DFT results

Na3BiO4 (P2/c, #13), conduction-band electrons | HSE06 + spin-orbit coupling | thermoelectric power (TEP) at 900 K with doping of 1e+18 per cubic centimetre -530 μV K⁻¹ | thermoelectric power (TEP) at 900 K with doping of 1e+19 per cubic centimetre -334 μV K⁻¹ | thermoelectric power (TEP) at 900 K with doping of 1e+20 per cubic centimetre -154 μV K⁻¹
Cu3NbO4 (I-42m, #121), conduction-band electrons | r2SCAN + spin-orbit coupling (remark: The undoped crystal's own electrons and holes change the coefficient by 10 μV/K or more up to 10¹⁹ per cm³ at 300 K, up to 10²⁰ at 600 K and up to 10²⁰ at 900 K, and the second set's often at heavier doping and lower temperature too. Those values hang on the overlap, and on giving electrons and holes the same relaxation time. r2SCAN can close a real gap. HSE06 gives these bands a gap of 1.35 eV) | thermoelectric power (TEP) at 900 K with doping of 1e+18 per cubic centimetre -85 μV K⁻¹ | thermoelectric power (TEP) at 900 K with doping of 1e+19 per cubic centimetre -85 μV K⁻¹ | thermoelectric power (TEP) at 900 K with doping of 1e+20 per cubic centimetre -86 μV K⁻¹
Cu2GeS3 (Imm2, #44), mobile holes (h⁺) | HSE06 + spin-orbit coupling | thermoelectric power (TEP) at 900 K with doping of 1e+18 per cubic centimetre -62 μV K⁻¹ | thermoelectric power (TEP) at 900 K with doping of 1e+19 per cubic centimetre 363 μV K⁻¹ | thermoelectric power (TEP) at 900 K with doping of 1e+20 per cubic centimetre 273 μV K⁻¹ | thermoelectric power (TEP) at 900 K with doping of 1e+21 per cubic centimetre 110 μV K⁻¹
LiErS2 (R-3m, #166), conduction-band electrons | r2SCAN + spin-orbit coupling | thermoelectric power (TEP) at 900 K with doping of 1e+18 per cubic centimetre -660 μV K⁻¹ | thermoelectric power (TEP) at 900 K with doping of 1e+19 per cubic centimetre -462 μV K⁻¹ | thermoelectric power (TEP) at 900 K with doping of 1e+20 per cubic centimetre -268 μV K⁻¹ | thermoelectric power (TEP) at 900 K with doping of 1e+21 per cubic centimetre -104 μV K⁻¹
Zr2TiNi3PdAs4 (Pm, #6), mobile holes (h⁺) | HSE06 + spin-orbit coupling | thermoelectric power (TEP) at 900 K with doping of 1e+18 per cubic centimetre -12 μV K⁻¹ | thermoelectric power (TEP) at 900 K with doping of 1e+19 per cubic centimetre -12 μV K⁻¹ | thermoelectric power (TEP) at 900 K with doping of 1e+20 per cubic centimetre -5 μV K⁻¹ | thermoelectric power (TEP) at 900 K with doping of 1e+21 per cubic centimetre 32 μV K⁻¹
CaV2O6 (C2/m), holes | r2SCAN + spin-orbit coupling | thermoelectric power (TEP) at 900 K with doping of 1e+18 per cubic centimetre 854 μV K⁻¹ | thermoelectric power (TEP) at 900 K with doping of 1e+19 per cubic centimetre 656 μV K⁻¹ | thermoelectric power (TEP) at 900 K with doping of 1e+20 per cubic centimetre 458 μV K⁻¹ | thermoelectric power (TEP) at 900 K with doping of 1e+21 per cubic centimetre 260 μV K⁻¹
SrCaMgAs2 (Cmc2_1, #36), mobile holes (h⁺) | r2SCAN + spin-orbit coupling | thermoelectric power (TEP) at 900 K with doping of 1e+18 per cubic centimetre 586 μV K⁻¹ | thermoelectric power (TEP) at 900 K with doping of 1e+19 per cubic centimetre 390 μV K⁻¹ | thermoelectric power (TEP) at 900 K with doping of 1e+20 per cubic centimetre 210 μV K⁻¹ | thermoelectric power (TEP) at 900 K with doping of 1e+21 per cubic centimetre 93 μV K⁻¹
CsSb(PO4)2 (P-3, #147), conduction-band electrons | r2SCAN + spin-orbit coupling | thermoelectric power (TEP) at 900 K with doping of 1e+18 per cubic centimetre -649 μV K⁻¹ | thermoelectric power (TEP) at 900 K with doping of 1e+19 per cubic centimetre -450 μV K⁻¹ | thermoelectric power (TEP) at 900 K with doping of 1e+20 per cubic centimetre -255 μV K⁻¹ | thermoelectric power (TEP) at 900 K with doping of 1e+21 per cubic centimetre -74 μV K⁻¹
BaPdO3 (P6_3mc, #186), mobile holes (h⁺) | r2SCAN + spin-orbit coupling | thermoelectric power (TEP) at 900 K with doping of 1e+18 per cubic centimetre 846 μV K⁻¹ | thermoelectric power (TEP) at 900 K with doping of 1e+19 per cubic centimetre 647 μV K⁻¹ | thermoelectric power (TEP) at 900 K with doping of 1e+20 per cubic centimetre 449 μV K⁻¹ | thermoelectric power (TEP) at 900 K with doping of 1e+21 per cubic centimetre 250 μV K⁻¹
half-Heusler TiNiSn (F-43m, #216), conduction-band electrons | HSE06 + spin-orbit coupling | thermoelectric power (TEP) at 900 K with doping of 1e+18 per cubic centimetre -132 μV K⁻¹ | thermoelectric power (TEP) at 900 K with doping of 1e+19 per cubic centimetre -268 μV K⁻¹ | thermoelectric power (TEP) at 900 K with doping of 1e+20 per cubic centimetre -292 μV K⁻¹ | thermoelectric power (TEP) at 900 K with doping of 1e+21 per cubic centimetre -126 μV K⁻¹
η-Nb3Cr3C, mobile holes (h⁺) | r2SCAN + spin-orbit coupling (remark: The undoped crystal's own electrons and holes change the coefficient by 10 μV/K or more up to 10²¹ per cm³ at 300 K, up to 10²¹ at 600 K and up to 10²¹ at 900 K, and the second set's often at heavier doping and lower temperature too. Those values, of which some even have their sign reversed, hang on the overlap, and on giving electrons and holes the same relaxation time. r2SCAN can close a real gap. HSE06 gives these bands no gap) | thermoelectric power (TEP) at 900 K with doping of 1e+18 per cubic centimetre -17 μV K⁻¹ | thermoelectric power (TEP) at 900 K with doping of 1e+19 per cubic centimetre -17 μV K⁻¹ | thermoelectric power (TEP) at 900 K with doping of 1e+20 per cubic centimetre -16 μV K⁻¹ | thermoelectric power (TEP) at 900 K with doping of 1e+21 per cubic centimetre -4 μV K⁻¹
ordered Mg0.5Cd0.25Zn0.25S (I-42m, #121), mobile holes (h⁺) | HSE06 + spin-orbit coupling | thermoelectric power (TEP) at 900 K with doping of 1e+18 per cubic centimetre 783 μV K⁻¹ | thermoelectric power (TEP) at 900 K with doping of 1e+19 per cubic centimetre 585 μV K⁻¹ | thermoelectric power (TEP) at 900 K with doping of 1e+20 per cubic centimetre 388 μV K⁻¹ | thermoelectric power (TEP) at 900 K with doping of 1e+21 per cubic centimetre 197 μV K⁻¹
Ag3VO4 (C2/c, #15), conduction-band electrons | HSE06 + spin-orbit coupling | thermoelectric power (TEP) at 900 K with doping of 1e+18 per cubic centimetre -699 μV K⁻¹ | thermoelectric power (TEP) at 900 K with doping of 1e+19 per cubic centimetre -501 μV K⁻¹ | thermoelectric power (TEP) at 900 K with doping of 1e+20 per cubic centimetre -303 μV K⁻¹ | thermoelectric power (TEP) at 900 K with doping of 1e+21 per cubic centimetre -112 μV K⁻¹
BiSiTe3 (R-3, #148), mobile holes (h⁺) | r2SCAN + spin-orbit coupling (remark: The undoped crystal's own electrons and holes change the coefficient by 10 μV/K or more up to 10¹⁹ per cm³ at 600 K and up to 10¹⁹ at 900 K, and the second set's often at heavier doping and lower temperature too. Those values, of which some even have their sign reversed, hang on the gap, and on giving electrons and holes the same relaxation time. r2SCAN usually makes a gap too narrow. HSE06 gives these bands a gap of 0.39 eV) | thermoelectric power (TEP) at 900 K with doping of 1e+18 per cubic centimetre -29 μV K⁻¹ | thermoelectric power (TEP) at 900 K with doping of 1e+19 per cubic centimetre 189 μV K⁻¹ | thermoelectric power (TEP) at 900 K with doping of 1e+20 per cubic centimetre 219 μV K⁻¹ | thermoelectric power (TEP) at 900 K with doping of 1e+21 per cubic centimetre 71 μV K⁻¹
LaInSe2 (Amm2, #38), mobile holes (h⁺) | HSE06 + spin-orbit coupling | thermoelectric power (TEP) at 900 K with doping of 1e+18 per cubic centimetre 56 μV K⁻¹ | thermoelectric power (TEP) at 900 K with doping of 1e+19 per cubic centimetre 163 μV K⁻¹ | thermoelectric power (TEP) at 900 K with doping of 1e+20 per cubic centimetre 173 μV K⁻¹
BaZnOTe (P6_3mc, #186), conduction-band electrons | HSE06 + spin-orbit coupling | thermoelectric power (TEP) at 900 K with doping of 1e+18 per cubic centimetre -566 μV K⁻¹ | thermoelectric power (TEP) at 900 K with doping of 1e+19 per cubic centimetre -372 μV K⁻¹ | thermoelectric power (TEP) at 900 K with doping of 1e+20 per cubic centimetre -206 μV K⁻¹ | thermoelectric power (TEP) at 900 K with doping of 1e+21 per cubic centimetre -100 μV K⁻¹
BaCaMgSbP (Cmc21), holes | r2SCAN + spin-orbit coupling (remark: The undoped crystal's own electrons and holes change the coefficient by 10 μV/K or more up to 10¹⁸ per cm³ at 900 K, and the second set's often at heavier doping and lower temperature too. Those values hang on the gap, and on giving electrons and holes the same relaxation time. r2SCAN usually makes a gap too narrow. HSE06 gives these bands a gap of 1.19 eV) | thermoelectric power (TEP) at 900 K with doping of 1e+18 per cubic centimetre 559 μV K⁻¹ | thermoelectric power (TEP) at 900 K with doping of 1e+19 per cubic centimetre 452 μV K⁻¹ | thermoelectric power (TEP) at 900 K with doping of 1e+20 per cubic centimetre 260 μV K⁻¹ | thermoelectric power (TEP) at 900 K with doping of 1e+21 per cubic centimetre 106 μV K⁻¹
ordered Hg0.5Cd0.5Te0.5S0.5 (R3m, #160), mobile holes (h⁺) | r2SCAN + spin-orbit coupling (remark: The undoped crystal's own electrons and holes change the coefficient by 10 μV/K or more up to 10¹⁹ per cm³ at 300 K, up to 10¹⁹ at 600 K and up to 10²⁰ at 900 K, and the second set's often at heavier doping and lower temperature too. Those values, of which some even have their sign reversed, hang on the gap, and on giving electrons and holes the same relaxation time. r2SCAN can close a real gap. HSE06 gives these bands a gap of 0.04 eV) | thermoelectric power (TEP) at 900 K with doping of 1e+18 per cubic centimetre -17 μV K⁻¹ | thermoelectric power (TEP) at 900 K with doping of 1e+19 per cubic centimetre 13 μV K⁻¹ | thermoelectric power (TEP) at 900 K with doping of 1e+20 per cubic centimetre 127 μV K⁻¹ | thermoelectric power (TEP) at 900 K with doping of 1e+21 per cubic centimetre 70 μV K⁻¹
CsSnF3 (Pnma), electrons | r2SCAN + spin-orbit coupling | thermoelectric power (TEP) at 900 K with doping of 1e+18 per cubic centimetre -749 μV K⁻¹ | thermoelectric power (TEP) at 900 K with doping of 1e+19 per cubic centimetre -550 μV K⁻¹ | thermoelectric power (TEP) at 900 K with doping of 1e+20 per cubic centimetre -352 μV K⁻¹ | thermoelectric power (TEP) at 900 K with doping of 1e+21 per cubic centimetre -158 μV K⁻¹
Cs2P3 (Fmmm, #69), mobile holes (h⁺) | HSE06 + spin-orbit coupling | thermoelectric power (TEP) at 900 K with doping of 1e+18 per cubic centimetre 655 μV K⁻¹ | thermoelectric power (TEP) at 900 K with doping of 1e+19 per cubic centimetre 460 μV K⁻¹ | thermoelectric power (TEP) at 900 K with doping of 1e+20 per cubic centimetre 269 μV K⁻¹ | thermoelectric power (TEP) at 900 K with doping of 1e+21 per cubic centimetre 114 μV K⁻¹
AgNbO3 (Cmcm, #63), conduction-band electrons | HSE06 + spin-orbit coupling | thermoelectric power (TEP) at 900 K with doping of 1e+18 per cubic centimetre -706 μV K⁻¹ | thermoelectric power (TEP) at 900 K with doping of 1e+19 per cubic centimetre -508 μV K⁻¹ | thermoelectric power (TEP) at 900 K with doping of 1e+20 per cubic centimetre -315 μV K⁻¹ | thermoelectric power (TEP) at 900 K with doping of 1e+21 per cubic centimetre -142 μV K⁻¹
BaZrO3 (R-3c, #167), conduction-band electrons | r2SCAN + spin-orbit coupling | thermoelectric power (TEP) at 900 K with doping of 1e+18 per cubic centimetre -697 μV K⁻¹ | thermoelectric power (TEP) at 900 K with doping of 1e+19 per cubic centimetre -499 μV K⁻¹ | thermoelectric power (TEP) at 900 K with doping of 1e+20 per cubic centimetre -305 μV K⁻¹ | thermoelectric power (TEP) at 900 K with doping of 1e+21 per cubic centimetre -136 μV K⁻¹
Sb3O4F (P21/c), holes | r2SCAN + spin-orbit coupling | thermoelectric power (TEP) at 900 K with doping of 1e+18 per cubic centimetre 718 μV K⁻¹ | thermoelectric power (TEP) at 900 K with doping of 1e+19 per cubic centimetre 520 μV K⁻¹ | thermoelectric power (TEP) at 900 K with doping of 1e+20 per cubic centimetre 324 μV K⁻¹ | thermoelectric power (TEP) at 900 K with doping of 1e+21 per cubic centimetre 149 μV K⁻¹
SiSeS (Ima2), electrons | HSE06 + spin-orbit coupling | thermoelectric power (TEP) at 900 K with doping of 1e+18 per cubic centimetre -641 μV K⁻¹ | thermoelectric power (TEP) at 900 K with doping of 1e+19 per cubic centimetre -443 μV K⁻¹ | thermoelectric power (TEP) at 900 K with doping of 1e+20 per cubic centimetre -250 μV K⁻¹ | thermoelectric power (TEP) at 900 K with doping of 1e+21 per cubic centimetre -97 μV K⁻¹